{"formula": "GeTe", "sg": "R3̄m", "xc": "DFT (r2SCAN)", "mass density [g cm⁻³]": 5.54, "decomposition energy (negative if stable) [meV atom⁻¹]": -31, "atomisation energy per atom [eV per atom]": 3.14, "density of states at the Fermi energy [per eV per atom]": 0.02, "experimental value": "GeTe (R3m): density = 6.14 g/cm³, cohesive energy = 589 kJ/mol (heats of formation)"}
{"formula": "Ag₂ZnSiO₄", "sg": "Pc", "xc": "DFT (r2SCAN)", "mass density [g cm⁻³]": 5.97, "decomposition energy (negative if stable) [meV atom⁻¹]": 15, "atomisation energy per atom [eV per atom]": 4.51}
{"formula": "Y2CI", "sg": "P-3m1", "xc": "rev-vdW-DF2", "mass density [g cm⁻³]": 5.23}
{"formula": "Na2MgTi(PO4)2(SO4)", "sg": "Cc", "xc": "r²SCAN+rVV10", "mass density [g cm⁻³]": 2.89, "decomposition energy (negative if stable) [meV atom⁻¹]": 48, "atomisation energy per atom [eV per atom]": 5.32}
{"formula": "bixbyite Sc₂O₃", "xc": "DFT (r2SCAN)", "mass density [g cm⁻³]": 3.85, "atomisation energy per atom [eV per atom]": 7.17, "experimental value": "density = 3.864 g/cm³ (body-centred cubic), cohesive energy = 7.07 eV per atom (heats of formation)"}
{"formula": "Sr₃B₂N₄", "sg": "Cmmm", "xc": "DFT (r2SCAN)", "mass density [g cm⁻³]": 3.80, "decomposition energy (negative if stable) [meV atom⁻¹]": 17, "atomisation energy per atom [eV per atom]": 5.37, "experimental value": "Sr3B2N4 (α, cubic, Im-3m): density = 3.8 g/cm³ (calculated from X-ray cell)"}
{"formula": "CaSiO₃ perovskite", "sg": "I4/mcm", "xc": "DFT (r2SCAN)", "mass density [g cm⁻³]": 4.24, "decomposition energy (negative if stable) [meV atom⁻¹]": 194, "atomisation energy per atom [eV per atom]": 6.14, "experimental value": "CaSiO3 (β (wollastonite), P-1): density = 2.92 g/cm³"}
{"formula": "TaW3", "sg": "Fm-3m", "xc": "r²SCAN+rVV10", "mass density [g cm⁻³]": 18.79, "decomposition energy (negative if stable) [meV atom⁻¹]": 6, "atomisation energy per atom [eV per atom]": 8.47, "density of states at the Fermi energy [per eV per atom]": 0.40}
{"formula": "Zr₂NbSi₂", "sg": "C2/m", "xc": "DFT (r2SCAN)", "mass density [g cm⁻³]": 6.01, "decomposition energy (negative if stable) [meV atom⁻¹]": 145, "atomisation energy per atom [eV per atom]": 6.19, "density of states at the Fermi energy [per eV per atom]": 0.37}
{"formula": "HgCd₂Se₃", "sg": "Cc", "xc": "r²SCAN+rVV10", "mass density [g cm⁻³]": 6.41, "decomposition energy (negative if stable) [meV atom⁻¹]": 12, "atomisation energy per atom [eV per atom]": 2.47}
{"formula": "Hf₆Pt₇Ge₃As₄", "sg": "R3", "xc": "DFT (PBEsol)", "mass density [g cm⁻³]": 12.41, "decomposition energy (negative if stable) [meV atom⁻¹]": 119}
{"formula": "Zr₇RhInAl", "sg": "P4/mmm", "xc": "DFT (PBEsol)", "mass density [g cm⁻³]": 7.29, "decomposition energy (negative if stable) [meV atom⁻¹]": 25, "density of states at the Fermi energy [per eV per atom]": 0.78}
{"formula": "MnFe₃GeTe₂Br₂", "sg": "P3m1", "xc": "DFT (r2SCAN)", "mass density [g cm⁻³]": 5.51, "decomposition energy (negative if stable) [meV atom⁻¹]": 35, "atomisation energy per atom [eV per atom]": 3.59, "density of states at the Fermi energy [per eV per atom]": 0.31}
{"formula": "Al₂OTe₂", "sg": "P3̄m1", "xc": "r²SCAN+rVV10", "mass density [g cm⁻³]": 3.97, "decomposition energy (negative if stable) [meV atom⁻¹]": 142, "atomisation energy per atom [eV per atom]": 4.40}
{"formula": "RhPd₄Ga₂Al₄", "sg": "P3̄m1", "xc": "DFT (r2SCAN)", "mass density [g cm⁻³]": 7.86, "decomposition energy (negative if stable) [meV atom⁻¹]": 58, "atomisation energy per atom [eV per atom]": 4.59, "density of states at the Fermi energy [per eV per atom]": 0.43}
{"formula": "V₄B₁₁", "sg": "P6/mmm", "xc": "DFT (r2SCAN)", "mass density [g cm⁻³]": 4.79, "decomposition energy (negative if stable) [meV atom⁻¹]": 407, "atomisation energy per atom [eV per atom]": 5.97, "density of states at the Fermi energy [per eV per atom]": 0.44}
{"formula": "BeAl₂C₂", "sg": "I4̄", "xc": "DFT (r2SCAN)", "mass density [g cm⁻³]": 2.76, "atomisation energy per atom [eV per atom]": 5.24}
{"formula": "Li₆O(AsO₄)Cl", "sg": "F4̄3m", "xc": "DFT (r2SCAN)", "mass density [g cm⁻³]": 2.63, "decomposition energy (negative if stable) [meV atom⁻¹]": 21, "atomisation energy per atom [eV per atom]": 4.18}
{"formula": "Si₁₃Se₂", "sg": "P4̄m2", "xc": "r²SCAN+rVV10", "mass density [g cm⁻³]": 2.73, "decomposition energy (negative if stable) [meV atom⁻¹]": 39, "atomisation energy per atom [eV per atom]": 4.60}
{"formula": "TaNb₂N₃", "sg": "P6̄2m", "xc": "DFT (r2SCAN)", "mass density [g cm⁻³]": 10.44, "atomisation energy per atom [eV per atom]": 7.20, "density of states at the Fermi energy [per eV per atom]": 0.041}
{"formula": "SrBiCuS3", "sg": "Cmcm", "xc": "DFT (r2SCAN)", "mass density [g cm⁻³]": 5.56, "decomposition energy (negative if stable) [meV atom⁻¹]": 17, "atomisation energy per atom [eV per atom]": 3.86}
{"formula": "Be₂CdGe₅As₂Te₂", "sg": "P4̄m2", "xc": "r²SCAN+rVV10", "mass density [g cm⁻³]": 5.35, "decomposition energy (negative if stable) [meV atom⁻¹]": 46, "atomisation energy per atom [eV per atom]": 3.58}
{"formula": "NbMo₂ZnN", "sg": "P4/nmm", "xc": "DFT (PBEsol)", "mass density [g cm⁻³]": 9.14, "decomposition energy (negative if stable) [meV atom⁻¹]": 109, "density of states at the Fermi energy [per eV per atom]": 0.49}
{"formula": "ordered CsSbTe₀.₅S₁.₅", "sg": "P1̄", "xc": "r²SCAN+rVV10", "mass density [g cm⁻³]": 4.06, "decomposition energy (negative if stable) [meV atom⁻¹]": 37, "atomisation energy per atom [eV per atom]": 3.16}
{"formula": "CsSc₃HfGeN₃", "sg": "Cmcm", "xc": "DFT (r2SCAN)", "mass density [g cm⁻³]": 5.63, "decomposition energy (negative if stable) [meV atom⁻¹]": 147, "atomisation energy per atom [eV per atom]": 5.65, "density of states at the Fermi energy [per eV per atom]": 0.25}
{"formula": "TlFe(CO₃)(SeO₃)", "sg": "P31c", "xc": "r²SCAN+U+rVV10", "mass density [g cm⁻³]": 5.40, "decomposition energy (negative if stable) [meV atom⁻¹]": 22}
{"formula": "Sc₃RhO₆", "sg": "R3̄", "xc": "DFT (r2SCAN)", "mass density [g cm⁻³]": 4.77, "decomposition energy (negative if stable) [meV atom⁻¹]": 5, "atomisation energy per atom [eV per atom]": 6.57}
{"formula": "ZnZr₆N₃", "sg": "P2₁/m", "xc": "DFT (r2SCAN)", "mass density [g cm⁻³]": 6.80, "decomposition energy (negative if stable) [meV atom⁻¹]": 75, "atomisation energy per atom [eV per atom]": 6.23, "density of states at the Fermi energy [per eV per atom]": 0.44}
{"formula": "Be₂SiC₂", "sg": "P4₂/nmc", "xc": "DFT (r2SCAN)", "mass density [g cm⁻³]": 2.83, "decomposition energy (negative if stable) [meV atom⁻¹]": 185, "atomisation energy per atom [eV per atom]": 5.60}
{"formula": "ordered NaSn₀.₇₅Ge₀.₂₅P", "sg": "P3m1", "xc": "r²SCAN+rVV10", "mass density [g cm⁻³]": 3.69, "decomposition energy (negative if stable) [meV atom⁻¹]": 14, "atomisation energy per atom [eV per atom]": 3.14}
{"formula": "AgAs₂O₆", "sg": "C2/m", "xc": "DFT (r2SCAN)", "mass density [g cm⁻³]": 5.92, "decomposition energy (negative if stable) [meV atom⁻¹]": -25, "atomisation energy per atom [eV per atom]": 3.90}
{"formula": "Hf35TlSn3GeC28Sb10", "sg": "R3", "xc": "DFT (r2SCAN)", "mass density [g cm⁻³]": 10.07, "decomposition energy (negative if stable) [meV atom⁻¹]": 25, "atomisation energy per atom [eV per atom]": 7.00, "density of states at the Fermi energy [per eV per atom]": 0.17}